DFT results

HSE06 predicts that a neutral K vacancy (10-fold site) in K3MnH5 [I4/mcm] (36-atom cell) (remark: not the ground state) has a theoretical widest band gap in the vicinity of the Fermi level of 1.526 eV, a theoretical occupied-unoccupied gap of 0.000 eV, a total magnetic moment per cell of 19 μB and a maximum site-projected spin moment of 4.379 μB. vdW-DF gives the (010) YSc2CuAl3Ge2 surface [Amm2, #38] (d_slab = 11.8 Å) a near-Fermi-level density of states (DOS, window half-width ≈ 0.2 eV) of 0.480 states/eV per atom.